Calculated properties

elementary step SiF₂CH₃* → CH₃* + SiF₂* on the Ru/Si-terminated (110) surface of RuSi in the CsCl structure type / RPBE//rev-vdW-DF2 / intrinsic activation energy of the surface step, from the adsorbed reactant: 1.18 eV
electron-induced heterolytic cleavage CF₃CH=CF₂ → CF₂CHCF₂⁺ + F⁻ in the gas phase, parent molecule: 1,1,3,3,3-pentafluoropropene / B2GP-PLYP-D3(BJ)//ωB97X-D3(BJ) (remark: not checked against measurements) / thermochemical onset at 0 K: 8.98 eV
α-quartz SiO₂, Fe interstitial, net magnetization 4 μB (q = 0), 3 μB (q = -1) / HSE06 + one-dimensional multiphonon theory (remark: the carrier changes its orbital on the way; one vibration describes it poorly; from an extrapolated curve; such values missed their lab check badly, and real capture can be far faster) / electron-capture cross section of the 0 charge state at 300 K, direct multiphonon process: 3.1e-14 cm² / electron-capture cross section of the 0 charge state at 150 K, direct multiphonon process: 5.3e-14 cm² / electron-capture cross section of the 0 charge state at 450 K, direct multiphonon process: 2.5e-14 cm² / Cn (300 K, direct multiphonon capture, defect charge q = 0 before capture): 5.2e-07 cm³/s / thermal activation energy of σn near 300 K, electron capture at q = 0: -0.02 eV
wurtzite BeO (space group P63mc), vacancy on O's site, charge +2, no free-carrier scattering, 1e20 defects/cm³, averaged over directions / PBEsol (partly with r²SCAN force constants) + T-matrix and Boltzmann transport (remark: the same calculation in r2SCAN missed its lab check on dopants that give free carriers; the defect's scattering is probably a little low; a lower structure may have been missed; this charge state may not be the stable one) / lattice thermal conductivity reduction at 300 K: 55 % / added lattice thermal resistivity Δ(1/κL) at 300 K: 3.3 m K/kW
bare W(110), hexafluoroacetylacetone (enol) adsorbed, 1.13 nm² cell, gas at 10 Pa / transition-state theory on rev-vdW-DF2//r²SCAN+rVV10 (remark: this method missed its lab check on desorption) / base-10 logarithm of the equilibrium fractional coverage of the intact adsorbate at 250 °C, without reactions: 0.0
amorphous InGaZnO4 of low density (5.53 g/cm³), H atom (of a hydroxyl; nearest O at 0.977 and 2.00 Å; its O has In at 2.18 Å (which has 5 O), In at 2.30 Å (5 O), In at 2.35 Å (6 O)) at interstitial H (charge +1; as a hydroxyl; nearest metals In at 2.6 Å, In at 2.6 Å, In at 2.7 Å, Ga at 2.8 Å and Ga at 2.8 Å) / HSE06 on r²SCAN geometries (remark: such values missed their lab check, which had only other elements; a learned potential made the glass; includes a lasting rearrangement of the glass) / NQCC C_Q for ²H: 0.259 MHz / quadrupole asymmetry parameter η: 0.06
tetragonal LaRh₂B₂C (space group I4/mmm), r2SCAN lattice parameters and atomic positions / r²SCAN + SOC + Boltzmann transport with a constant mean free path (remark: not checked against measurements) / relative resistivity change in a transverse magnetic field (orbital effect, averaged over three axes, B times mean free path of 100 T nm): 0.83 % / relative resistivity change in a transverse magnetic field (orbital effect, averaged over three axes, B times mean free path of 1000 T nm): 27 % / longitudinal Lorentz-force magnetoresistance Δρ/ρ0 (three-axis mean, B × mean free path = 100 T nm): 0.17 % / longitudinal Lorentz-force magnetoresistance Δρ/ρ0 (three-axis mean, B × mean free path = 1000 T nm): 6.7 %
a-InZnO (In:Zn = 2:1), O atom (bonded to 3 In and 1 Zn; 3.05 Å from the defect) at an O vacancy holding one H (charge -1; as H on metal; the missing O was bonded to 3 In and 1 Zn; nearest metals Zn at 1.8 Å, In at 1.8 Å, In at 2.2 Å, Zn at 2.9 Å and In at 3.2 Å) / r2SCAN (remark: not checked against measurements; a learned potential made the glass; it may ionize in a larger cell; metals trap two of the electrons, and in HSE06 such forms are almost never as stable as charge +1; without the cell's charged background, about 0.2 eV higher per unit of positive charge; with the core hole its sign may differ) / initial-state contribution to the O 1s binding energy shift from the average over O atoms in the defect-free film: -0.13 eV / change in the atom's initial-state O 1s binding energy on introducing the defect: 0.25 eV
CH₃CN(a) → CH₂CN(a) + H(a) on TiN(100)-N/Ti / optB88-vdW//rev-vdW-DF2 (remark: the same calculation in rev-vdW-DF2 missed its lab check) / intrinsic activation energy of the surface step, from the adsorbed reactant: 1.10 eV / transition-state energy relative to the gas-phase reactant: 0.37 eV
the gas-phase dissociation Ga(OH)⁺ → Ga + OH⁺ / ωB97M-V//ωB97X-D3(BJ) (remark: not checked against measurements) / ΔE of dissociation at 0 K: 7.99 eV
the reaction SiBr2N(CH3)2* → N(CH3)2* + SiBr2* on Si-terminated ZrSi2(021) (axes c < a < b) / harmonic transition-state theory on r²SCAN+rVV10//rev-vdW-DF2 (remark: the same calculation in rev-vdW-DF2 missed its lab check on barriers) / log10 of the forward rate constant in s⁻¹ at 200 °C: 5.4 / log10 of the forward rate constant in s⁻¹ at 300 °C: 6.6 / log10 of the forward rate constant in s⁻¹ at 400 °C: 7.4 / common logarithm of the rate constant of the back reaction in s⁻¹ per site, at 300 °C and unit coverages: 1.7
Si0.5Ge0.5(100)-(2×1), with one Cl on each dimer atom, etch step (*Ge)2(*SiCl)GeCl + Cl2(g) → (*Ge)2GeCl2 + *SiCl2 (Cl2 breaking the Ge-Si dimer bond), at the Ge that starts bonded to Cl at 2.16, Ge at 2.44, Ge at 2.45 and Si at 2.47 Å, whose 2.47 Å bond breaks, 1.22 nm² cell / RPBE//r²SCAN+rVV10 (remark: not checked against measurements; one random arrangement of the alloy) / adsorption energy E_ads before reaction (negative = exothermic): 0.09 eV / energy of reaction (infinitely separated reactants to product): -0.17 eV / reaction energy from separated reactants to product at the most favorable site found: -0.35 eV
wurtzite Al0.75Sc0.25N with Hf on 6.25% of the cation sites and compensating vacancies on 2.08% of the cation sites, stress-free, one quasi-random Al32Sc12Hf3N48 cell / r²SCAN+rVV10 (remark: not checked against measurements) / unit-cell dimension a: 3.274 Å / lattice parameter c: 4.925 Å
HfZrO4 (space group Pc), interstitial H next to interstitial H, polar orthorhombic phase, Hf and Zr in alternate (001) planes, charge 0 / r2SCAN (remark: such values missed their lab check, which had only other elements; the frozen core may make Hf's shifts 10 to 20% too large) / Hf 4f binding energy shift from the defect-free crystal in the initial-state approximation, for one atom 2.6 Å from the defect centre (lower value of 2 site types at this distance): 0.08 eV / initial-state Hf 4f core-level shift (CLS, binding-energy scale) from pristine bulk for one atom in the shell 2.6 Å from the defect center, higher in value of the shell's 2 site classes: 0.17 eV / initial-state Hf 4f BE shift vs. pristine bulk (one atom, 2.7 Å from defect center): 0.15 eV / initial-state Hf 4f BE shift vs. pristine bulk (one atom, 2.8 Å from defect center): 0.06 eV
TiO₂ in the rutile structure with Al on 2 of the Ti sites and 1 O site left vacant in 8 formula units, (110)-oriented film constrained to the IrO₂ lattice, most stable arrangement tested, Cm phase, ideal rutile frame with a ≤ b, single-domain state at fixed strain and 0 K / LDA (remark: the same calculation in r2SCAN+rVV10 missed its lab check; the cell is polar, so this may be a frozen ferroelectric's response; undoped rutile TiO2 comes out much too soft) / mean static dielectric constant ε0: 38.1 / static dielectric constant perpendicular to the film: 32.5 / static κ along the a axis: 37.9 / static dielectric constant along b: 37.9 / static permittivity parallel to the c axis: 38.7
lone palladium adatom on suspended monolayer 1H-MoTe₂ with one oxygen dopant replacing an Te atom of the upper face, at the site where it settles coming from above, 63 atoms per repeat unit of the sheet / HSE06+rVV10 on r²SCAN+rVV10 geometries / highest occupied molecular orbital (HOMO) energy with respect to the vacuum on the atom's side of the sheet: -5.28 eV / bottom empty electronic level, measured from the vacuum level on the side where the atom sits: -3.79 eV